Computed values

alpha-KrF2, at 8 GPa
functional: rVV10
lowest q = 0 optical phonon frequency ν_opt (minus sign if imaginary): 223.4 cm⁻¹